According to PET-OMat-S+D3(BJ) (machine-learned potential), Bi2Cl2STe [P3m1, trigonal] has a modulus of rigidity (Hill average) of 12.26 GPa, a Young's modulus E in the Hill approximation of 31.32 GPa, a C11 of 56.50 GPa, a C12 of 21.06 GPa, a C13 of 13.49 GPa and a C33 of 23.89 GPa. According to PBEsol, Na2AgI2Cl [Immm] has a modulus of rigidity (Hill average) of 9.48 GPa, a Young's modulus E in the Hill approximation of 24.95 GPa, a mixing energy relative to Na2AgCl3 and Na2AgI3 in the Immm structure of 0.066 meV per atom, a Hill-averaged Poisson ratio of 0.316, a longitudinal wave velocity of the polycrystalline aggregate of 2.831 km/s and an isotropic aggregate VS of 1.468 km/s. According to PBEsol, CdO3SnZn [P21/m, monoclinic] has a modulus of rigidity (Hill average) of 27.75 GPa, a Young's modulus E in the Hill approximation of 73.97 GPa, a Hill-averaged Poisson ratio of 0.333, a longitudinal wave velocity of the polycrystalline aggregate of 4.013 km/s and an isotropic aggregate VS of 2.009 km/s. At the SevenNet-l3i5 (machine-learned potential) level, Cu4IrNi [P4/mmm, tetragonal] shows a modulus of rigidity (Hill average) of 53.55 GPa, a Young's modulus E in the Hill approximation of 146.0 GPa, a C11 of 296.4 GPa, a C12 of 114.9 GPa, a C13 of 160.6 GPa and a C33 of 179.5 GPa. At the MACE-MPA-0 (machine-learned potential) level, As2GaIn3PSb [C2, monoclinic] shows a modulus of rigidity (Hill average) of 23.10 GPa, a Young's modulus E in the Hill approximation of 60.43 GPa, a highest Γ-point phonon frequency of the simulation cell of 310.6 1/cm, a mixing energy relative to In3GaAs2Sb2 and In3GaAs2P2 in the Pmm2 structure of 2.963 meV per atom, a Hill-averaged Poisson ratio of 0.308 and a calculated Vickers hardness (empirical relation) of 3.488 GPa. At the MACE-MPA-0 (machine-learned potential) level, In2TaTi3 [P-3m1, trigonal] shows a modulus of rigidity (Hill average) of 53.12 GPa, a Young's modulus E in the Hill approximation of 140.1 GPa, a C11 of 214.6 GPa, a C12 of 102.1 GPa, a C13 of 78.82 GPa and a C33 of 209.3 GPa. According to SevenNet-0+D3(BJ) (machine-learned potential), Bi4Sb2Se4Te5 [Cm] has a modulus of rigidity (Hill average) of 12.33 GPa, a Young's modulus E in the Hill approximation of 33.41 GPa and a Hill-averaged Poisson ratio of 0.355. At the PET-OMat-S (machine-learned potential) level, Ag5Cu3 [R-3m, rhombohedral] shows a modulus of rigidity (Hill average) of 26.55 GPa, a Young's modulus E in the Hill approximation of 73.45 GPa, a C11 of 150.5 GPa, a C12 of 87.15 GPa, a C13 of 77.36 GPa and a C33 of 157.9 GPa. At the PBEsol level, AlGaNP [Pmc21, orthorhombic] shows a modulus of rigidity (Hill average) of 65.70 GPa, a Young's modulus E in the Hill approximation of 167.2 GPa, a Hill-averaged Poisson ratio of 0.272, a calculated Vickers hardness (empirical relation) of 9.920 GPa, a longitudinal wave velocity of the polycrystalline aggregate of 7.330 km/s and an isotropic aggregate VS of 4.100 km/s. At the Stillinger-Weber (force field) level, Hg2SSe2Te2Zn3 [Cm, monoclinic] shows a modulus of rigidity (Hill average) of 24.75 GPa, a Young's modulus E in the Hill approximation of 65.96 GPa, a highest Γ-point phonon frequency of the simulation cell of 415.8 1/cm, a mixing energy relative to Hg2Zn3Se3Te2 and Hg2Zn3S3Te2 in the Cm structure of 0.648 meV per atom, a Hill-averaged Poisson ratio of 0.332 and a longitudinal wave velocity of the polycrystalline aggregate of 3.871 km/s. At the SevenNet-0 (machine-learned potential) level, ordered AlAs0.75P0.25 [Pm-3m, cubic] shows a modulus of rigidity (Hill average) of 39.55 GPa, a Young's modulus E in the Hill approximation of 102.5 GPa, a highest Γ-point phonon frequency of the simulation cell of 234.4 1/cm, a mixing energy relative to AlAs and AlP in the Fm-3m structure of 29.55 meV per atom, a Hill-averaged Poisson ratio of 0.295 and a longitudinal wave velocity of the polycrystalline aggregate of 5.709 km/s. According to PBEsol, ordered Ba0.5Ca0.5As [P-6m2, hexagonal] has a modulus of rigidity (Hill average) of 24.56 GPa, a Young's modulus E in the Hill approximation of 61.95 GPa, a C11 of 74.44 GPa, a C12 of 33.95 GPa, a C13 of 24.70 GPa and a C33 of 74.40 GPa.